r²SCAN+U gives CsPbMoF6 (space group No. 74) a Js of 0.20 T.
DFT (r2SCAN) gives HfTiCoRh (space group No. 216) a Js of 0.33 T and a spin polarization of the density of states at the Fermi level of 53 %.
r²SCAN+rVV10 predicts that K3Bi2MnSe6 (space group No. 12) has a Js of 0.14 T and a spin polarization of the density of states at the Fermi level of 100 %.
DFT (r2SCAN) predicts that Hf2Fe3Si4 (space group Cmce) has a Js of 0.38 T and a spin polarization of the density of states at the Fermi level of -14 %.
r²SCAN+U predicts that Li4Mn3FeO8 (space group R-3m) has a Js of 0.56 T.
r²SCAN+U predicts that NaNi(NO3)2 (space group R-3) has a Js of 0.11 T and a spin polarization of the density of states at the Fermi level of -100 %.
r²SCAN+U gives BaIn2CrF8 (space group No. 2) a Js of 0.24 T.
r²SCAN+rVV10 gives Na3Sc2PaTe6 (space group No. 12) a Js of 0.063 T and a spin polarization of the density of states at the Fermi level of 77 %.
DFT (r2SCAN) predicts that Ti5PtSb2 (space group No. 140) has a Js of 0.15 T and a spin polarization of the density of states at the Fermi level of -14 %.
r²SCAN+U+rVV10 gives Tl3CrBr6 (space group No. 14) a Js of 0.11 T.
DFT (r2SCAN) gives ScTiFe2 (space group P4/mmm) a Js of 0.46 T and a spin polarization of the density of states at the Fermi level of -43 %.
r²SCAN+U gives Rb4InU3O12 (space group No. 139) a Js of 0.037 T.
DFT (r2SCAN) predicts that TiFe4Ni15 (space group No. 123) has a Js of 1.15 T and a spin polarization of the density of states at the Fermi level of -58 %.
r²SCAN+rVV10 gives Ba4AuSe3 (space group Pm-3m) a Js of 0.040 T and a spin polarization of the density of states at the Fermi level of 95 %.
DFT (r2SCAN) predicts that LaNi3 (space group R-3m) has a Js of 0.057 T and a spin polarization of the density of states at the Fermi level of -53 %.
DFT (r2SCAN) gives Y3MgAg (space group No. 63) a Js of 0.12 T and a spin polarization of the density of states at the Fermi level of 12 %.
DFT (r2SCAN) gives LiTiVSe4 (space group No. 8) a Js of 0.16 T and a spin polarization of the density of states at the Fermi level of 91 %.
DFT (r2SCAN) predicts that La2Fe5Si4 (space group No. 69) has a Js of 0.15 T and a spin polarization of the density of states at the Fermi level of -11 %.
DFT (r2SCAN) predicts that Sc12AgAl3 (space group P4/mmm) has a Js of 0.22 T and a spin polarization of the density of states at the Fermi level of 56 %.
DFT (r2SCAN) predicts that Zr4Co7Si6 (space group No. 229) has a Js of 0.044 T and a spin polarization of the density of states at the Fermi level of 63 %.
r²SCAN+U+rVV10 gives Rb2NaNiCl6 (space group P-3m1) a Js of 0.045 T and a spin polarization of the density of states at the Fermi level of 100 %.
DFT (r2SCAN) predicts that Sr2ZnReO6 (space group P21/c) has a Js of 0.094 T.
r²SCAN+U gives NaCoInF6 (space group No. 163) a Js of 0.29 T.
DFT (r2SCAN) gives ZrTi3Zn (space group Cmcm) a Js of 0.10 T and a spin polarization of the density of states at the Fermi level of 22 %.
DFT (r2SCAN) predicts that K3Li2F6 (space group No. 69) has a Js of 0.074 T and a spin polarization of the density of states at the Fermi level of -97 %.
DFT (r2SCAN) gives Mn2PtZn (space group No. 216) a Js of 0.049 T and a spin polarization of the density of states at the Fermi level of 15 %.
DFT (r2SCAN) gives AmPd2 (space group Fd-3m) a Js of 1.42 T and a spin polarization of the density of states at the Fermi level of 68 %.
DFT (r2SCAN) predicts that MnCrN2 (space group I-42d) has a Js of 0.52 T and a spin polarization of the density of states at the Fermi level of 79 %.
DFT (r2SCAN) gives Sc12RuIn3 (space group No. 123) a Js of 0.18 T and a spin polarization of the density of states at the Fermi level of 55 %.
DFT (r2SCAN) gives Li4GdSbO6 (space group No. 5) a Js of 0.62 T.
DFT (r2SCAN) gives ScHf5Co6 (space group No. 65) a Js of 0.31 T and a spin polarization of the density of states at the Fermi level of 64 %.
DFT (r2SCAN) gives NaLi2MnH6 (space group R3) a Js of 0.26 T.